Computed values

| Formula | Space group | Functional | Second-order elastic constant C13 [GPa] | Second-order elastic constant C33 [GPa] | Second-order elastic constant C44 [GPa] | Poisson's ratio (Hill) | Longitudinal sound velocity vl (polycrystalline) [km s⁻¹] | Transverse elastic wave velocity in the polycrystal [km s⁻¹] |
|---|---|---|---|---|---|---|---|---|
| Mg4S2SeTe | No. 156 | DFT (PBEsol) | 36.26 | 65.49 | 12.97 | 0.363 | 4.763 | 2.206 |